With HSE12s, we obtain for plattnerite (O2Pb) ((110) biaxial strain, ε = +0.5%) (remark: doubtful: so small a gap may close between the k-points) a calculated band gap of 0.05 eV. In the lab, unstrained O2Pb (β, P42/mnm) shows an optical gap of 1.7 eV.
Calculations on Al2CdO4 (R3m) with r²SCAN+D3(BJ) yield a calculated smallest direct gap of 2.746 eV.
Calculations on GeMnZr (P-62m) (parallel spin configuration) with DFT-PBEsol yield a density of states within about 0.2 eV of the Fermi level of 0.700 states/eV per atom, a spin polarisation near the Fermi level of 15.19 % and a largest spin moment on one atom of 2.625 μB.
Calculations on MgNaRbTe2 (I-4m2) with AM05 yield a lowest optical phonon at the zone centre (negative if imaginary) of 33.48 cm⁻¹.
Calculations on O6Ta2Zn (C2) ((001) biaxial strain, ε = +2.4%) with DFT-r2SCAN (remark: doubtful) yield a mean electron effective mass of 1.18 electron masses.
Calculations on ferrocene (C10H10Fe) (P2_1/c) (at p = 2 GPa) with DFT (LDA) yield a calculated smallest direct gap of 2.562 eV.
Calculations on Pt3Se6Te2V (P3m1) (ε = +2% along [11-20], all other strain components zero) with DFT (LDA) (remark: doubtful: the cells may differ in a second way, such as a distortion that only some of them made, so their differences needn't come from the stated change) yield a density of states within about 0.4 eV of the Fermi level of 0.467 states/eV per atom.
Calculations on BeCd3S4 (I-42m) (ε = +2% along [110], all other strain components zero) with TASK yield a mean electron effective mass of 0.25 electron masses.